Computed values

DFT (r2SCAN) predicts that an O atom (bonded to 1 In, 1 Ga and 1 Zn; to 1 Ga and 2 Zn without the defect; 2.86 Å from the defect) at interstitial H (charge -1; as H on metal; nearest metals Zn at 1.7 Å, Ga at 1.8 Å, Ga at 3.0 Å, Zn at 3.3 Å and Ga at 3.3 Å) in InGaZnO$_4$ (amorphous, quench rate = 3 K/ps) (remark: such values missed their lab check; a learned potential made the glass; usually not the lowest form at this charge; includes a lasting rearrangement of the glass; the sign means little, as η is near 1) has a C_Q(¹⁷O) of 2.73 MHz and an EFG tensor asymmetry of 0.98.